Computed values

formula  space group  theory  remark  result
Pr₃Sn₅  Cmcm, No. 63  r2SCAN  -  energy of formation -0.73 eV/atom
SrLa4Al5  P4/mmm  r2SCAN  -  energy of formation -0.32 eV/atom
MnCoP₂  Pmc2₁, No. 26  r2SCAN  -  shear modulus 127 GPa; Young's modulus 302 GPa; Poisson ratio 0.19; density 6.25 g/cm³; hydrostatic bulk modulus 162 GPa; universal anisotropy index 0.17
KCuAu₂S₂  C2/m, No. 12  r2SCAN+rVV10 shifted to the HSE06 gap  -  calculated onset above band gap 0.60 eV; onset of direct absorption at 10 per μm 2.88 eV; direct absorption at 589 nm 0.00 per μm; efficiency of an ideal solar cell 0.5 μm thick by direct absorption 9.6 %
Rb₂TbBiSe₄  P2/m, No. 10  r2SCAN+rVV10 shifted to the HSE06 gap  4f levels left out  calculated onset above band gap 0.30 eV; onset of direct absorption at 10 per μm 3.19 eV; direct absorption at 589 nm 0.00 per μm; efficiency of an ideal solar cell 0.5 μm thick by direct absorption 8.1 %
CuHgPdO₄  Imma, No. 74  r2SCAN+U  -  nearest neighbours (Cu–O) 1.98 Å; nearest neighbours (Pd–O) 2.01 Å; nearest neighbours (Hg–O) 2.21 Å
La₃CuGa  P2₁/m, No. 11  r2SCAN  -  net moment 0.00 μB/atom
silver indium selenide  R3̄m, No. 166  r2SCAN  -  sunlight absorbed by an opaque piece 67 %; daylight through a 10 nm film 50 %; width of hyperbolic range 0.00 eV; mean interband ε2 from 800 to 2500 nm 1.8